DFT results

| Compound | Space group | Method | Result |
|---|---|---|---|
| Hf3C2N | P-3m1 | LDA (VWN) | density of states within about 0.2 eV of the Fermi level 0.162 states/eV per atom |
| tetragonal Hf-Cu-Ag compound HfCuAg | I4mm, tetragonal | BEEF-vdW | resistivity times mean free path, ρλ (in the basal plane) 14.33 10⁻¹⁶ Ω m²; resistivity times mean free path, ρλ (along c) 37.68 10⁻¹⁶ Ω m² |
| monoclinic Pb2Ge3 (lead germanide) | C2/m, monoclinic | DFT-PBEsol | formation energy 0.22 eV/atom |
| hexagonal RbAgSe (rubidium silver selenide) | P63/mmc, hexagonal | DFT-r2SCAN | volume 29.7 Å³/atom |